Mg2Pt4AlGa3 in C2, no. 5 by BEEF-vdW (remark: doubtful: it includes the strain energy of another functional's geometry) -> formation energy -0.67 eV/atom
Au2Al2C3 in R3m, no. 160 by DFT-PBEsol -> formation energy 0.84 eV/atom